Calculated properties

With ωB97M-V//ωB97X-D3(BJ), we obtain for the gas-phase dissociative ionization e⁻ + GaMe(nBu) → Ga(nBu) + CH3⁺ + 2 e⁻ (remark: not checked against measurements) a thermodynamic threshold energy at 0 K of 11.17 eV. Calculations on Ni in place of one Si atom 4.5 Å below the Si-terminated IrSi(011) surface (axes b < a < c) with r2SCAN+rVV10 on rescaled rev-vdW-DF2 geometries (remark: the same calculation in rev-vdW-DF2 missed its lab check on pure metals) yield a ΔE_subst with ferromagnetic Ni(s) as source and Si(s) as sink of 2.93 eV. Calculations on the unimolecular decomposition of CrO₂(g) to CrO(g) and O(g) with PBE0-D3(BJ)//ωB97X-D3(BJ) (remark: not checked against measurements; the double hybrid and the other functionals disagree) yield a 0 K bond dissociation energy of 4.93 eV. Calculations on the aqueous conversion of [Sb(OH)3] (trigonal pyramidal, singlet) to [Sb(OH)3(H2O)] (seesaw, singlet) (any H2O consumed or released counted as liquid water) with LC-ωPBE-D3(BJ)/SMD//B3LYP-D4 with no outer waters (remark: not checked against measurements) yield a ΔG°(25 °C) of 12.9 kJ/mol.